First-principles data

Q: What does BEEF-vdW on rescaled rev-vdW-DF2 geometries give for Ag substituting for one Si atom at a depth of 0.4 Å in Sc-terminated ScSi(010) (axes c < a < b) (remark: the same calculation in rev-vdW-DF2 missed its lab check on pure metals)?
A: The formation energy of substitutional Ag on the Si site (referenced to the elemental solids) is 1.53 eV and the energy of the impurity at this site relative to the same kind of site 5.4 Å deep (negative means more stable here) is -0.45 eV.

Task: estimate the rev-vdW-DF2 result for Co/Si-terminated CoSi(100) with one Si atom 4.4 Å below the surface replaced by Pd (remark: this method missed its lab check on pure metals; the clean slab may be magnetic).
Answer: formation energy of substitutional Pd on the Si site (referenced to the elemental solids) 2.11 eV

Q: What does r2SCAN+rVV10 on rescaled rev-vdW-DF2 geometries give for the Rh(111) slab with a single Ir-for-Rh substitution at 2.2 Å depth (remark: the same calculation in rev-vdW-DF2 missed its lab check on pure metals; the slab may have a lower magnetic state)?
A: The formation energy of substitutional Ir on the Rh site (referenced to the elemental solids) is -0.08 eV and the energy of the impurity at this site relative to the same kind of site 4.3 Å deep (negative means more stable here) is 0.00 eV.

Q: What does r2SCAN+rVV10 on rescaled rev-vdW-DF2 geometries give for Ir substituting for one Ni atom at a depth of 5.0 Å in Ni/Si-terminated NiSi(010) (axes b < a < c) (remark: the same calculation in rev-vdW-DF2 missed its lab check on pure metals)?
A: The formation energy of substitutional Ir on the Ni site, referenced to solid Ir and ferromagnetic solid Ni is -0.43 eV.